DFT results

[r²SCAN] NaAuSb (space group F-43m): color coordinate difference a* − b* = 5